Calculated properties

LiAgF4 in Pmna by r2SCAN meta-GGA → calculated band gap 1.01 eV
Fe3Cr3O8 in C2/m by r²SCAN+U → net magnetic moment μ 0.00 μB per atom
CsLuSnS4 in P21/m by r²SCAN+rVV10 → enthalpy of formation -1.45 eV per atom
CrSeI in F-43m by r²SCAN+rVV10 → maximum local magnetic moment 2.98 μB, μ_0M_s 0.43 T, energy by which FM order is favored over the best competing order 3 meV per magnetic atom
Li2CuO3 in P3_112 by r2SCAN meta-GGA → maximum local magnetic moment 0.46 μB, μ_0M_s 0.24 T, energy by which FM order is favored over the best competing order 16 meV per magnetic atom
ICl7 in P1 by rVV10 → enthalpy of formation -0.27 eV per atom
CaYAgS3 in C2/m by r²SCAN+rVV10 → ρ_calc 4.22 g/cm^3, decomposition energy (negative if stable) 16 meV/atom, cohesive energy 5.02 eV per atom
Tl2HgTiSe4 in I-42m by r²SCAN+rVV10 → ρ_calc 7.53 g/cm^3, decomposition energy (negative if stable) 23 meV/atom, cohesive energy 3.36 eV per atom